Calculated properties

DFT-r2SCAN gives Al$_4$ZnAs$_4$Te (I$\bar{4}$, no. 82) a shear modulus of 39 GPa and a Young's modulus of 98 GPa. r2SCAN+rVV10 predicts that Sr3ScAlN4 (Pnna) has a volume of 17 Å³/atom.